| crystal | case | method | remark | change in potential energy ΔU at t = 0.8 fs [eV] | change in potential energy ΔU at t = 5 fs [eV] | change in potential energy ΔU at t = 9.2 fs [eV] | change in potential energy ΔU at t = 13.4 fs [eV] | change in potential energy ΔU at t = 17.6 fs [eV] | change in potential energy ΔU at t = 21.7 fs [eV] |
|---|---|---|---|---|---|---|---|---|---|
| Cl-covered Si0.5Ge0.5(100)(2×1) (two Cl per dimer, one on each atom) | one impact of a neutral 50 eV Ar atom, angle of incidence 75° (normal = 0°), 1.85 Å from Cl 1.9 Å above the top and 1.08 Å from Cl 2.0 Å above the top, 0 K, depth below the topmost host atom, negative for positions above it | r2SCAN molecular dynamics | one trajectory, not a mean | -0.02 | -0.01 | 0.01 | 0.02 | 0.00 | -0.02 |